Compound  Space group  Case  Theory  Remark  Result
Ba2AuSe  Pmmn, #59  -  PET-OMat-S (machine-learned potential)  -  shear modulus (VRH average) 12.96 GPa; isotropic Young's modulus in the Voigt–Reuss–Hill (VRH) scheme 33.89 GPa; isotropic Poisson ratio (VRH) 0.307; longitudinal sound velocity v_l (polycrystalline) 2.783 km s⁻¹; shear sound speed (polycrystalline) 1.468 km s⁻¹; Debye temperature (elastic) 145.3 K
stannite CZGeSe  I-42m, #121  Ir_{Ge}, 1 of 4 replaced  r2SCAN  -  theoretical highest occupied to lowest unoccupied eigenvalue gap 0.000 eV
Zr2ZnIn  Pmmm, #47  (110) surface, 5.0 Å thick film  HSE06  -  theoretical VBM–CBM gap 0.00 eV
Rh4Cu5  I4/mmm, #139  -  LDA  -  formation energy from the elements 0.09 eV atom⁻¹
Rb4KI5  Immm  neutral I vacancy (site 3 of 3), 30-atom cell  r2SCAN+D4  -  total spin moment m_s of the cell 1 μ_B; largest single-site spin moment (m_max) 0.025 μ_B
Sn7C  P-43m, #215  -  vdW-DF-cx  -  V/N 29.7 A^3/atom
trigonal potassium hexahydridosilicate  -  V_{Si}^{0}, supercell size: 54 atoms  r2SCAN  doubtful: the result may have an error that comes from the set-up or the analysis  average outward displacement of the defect's nearest neighbors -0.568 Å
SnZnTe2  -  V_{Te}^{0} (next to 3 Sn) in a sheet, supercell size: 36 atoms  PBEsol  -  theoretical widest band gap in the vicinity of the Fermi level 0.441 eV; theoretical highest occupied to lowest unoccupied eigenvalue gap 0.441 eV